Simulation summary

formula & case & functional & remark & result \\
\hline
bare (100) face of TiN & reaction Ru(tmm)(CO)3 → Ru(tmm)(CO)2* + CO* (Ru(tmm)(CO)3 = tricarbonyl(trimethylenemethane)ruthenium) at a full inhibitor layer of iodoethane (bound by EtI → C2H5* + I*; 1.7 per nm²), surface cell area 1.78 nm² & rev-vdW-DF2//r²SCAN+rVV10 & not checked against measurements; an unconfirmed saddle & transition-state energy referenced to the reactants at infinite separation 0.03 eV; inhibitor-induced shift in transition-state energy (inhibited minus uninhibited surface, each at its best site) 0.33 eV \\
amorphous Si3N4 with 4.3 NH2 and 4.3 NH per nm², carrying the product of Ru(PhEt)(Et-chd) → Ru(PhEt)* + Et-chd & reaction Ru(PhEt)* + H2 → Ru(PhEt)(H2) (which leaves the surface, with the co-reactant's H-H bond parted), surface cell area 1.16 nm² & r²SCAN+rVV10 & not checked against measurements; a higher saddle may lie on the way; a lower path may exist; a spin crossing wasn't calculated; its edge-sharing tetrahedra may be unusually reactive; its electronic state is in doubt; one patch of a glass that a learned potential made; the precursor's own reaction is doubtful; the reference surface relaxed to a lower form; the slab has a lower form; the surface rearranged as it relaxed & transition-state energy referenced to the reactants at infinite separation 0.37 eV \\